At the anisotropic Eliashberg theory in PBEsol level, ScRu2In [Fm-3m] shows a superconducting temperature by anisotropic Eliashberg theory of 4.7 K.

According to anisotropic Eliashberg theory in PBEsol, SrBa<sub>2</sub> [Cmcm] has a superconducting temperature by anisotropic Eliashberg theory of 0.0 K.

At the anisotropic Eliashberg theory in PBEsol level, AlPtMgLi [F-43m] shows a superconducting temperature by anisotropic Eliashberg theory of 0.0 K.

According to anisotropic Eliashberg theory in PBEsol, Al<sub>2</sub>Ir<sub>3</sub>La [P6/mmm] has a superconducting temperature by anisotropic Eliashberg theory of 9.2 K.

At the anisotropic Eliashberg theory in PBEsol level, PaTaC2 [R-3m] shows a superconducting temperature by anisotropic Eliashberg theory of 0.0 K.

At the anisotropic Eliashberg theory in PBEsol level, AuLiGe [F-43m] shows a superconducting temperature by anisotropic Eliashberg theory of 2.1 K.

At the anisotropic Eliashberg theory in PBEsol level, NiHf<sub>2</sub> [I4/mcm] shows a superconducting temperature by anisotropic Eliashberg theory of 1.7 K. When it is measured, the superconducting temperature is 0.87 K (C16).

At the anisotropic Eliashberg theory in PBEsol level, Li<sub>2</sub>Na [Fd-3m] shows a superconducting temperature by anisotropic Eliashberg theory of 0.0 K.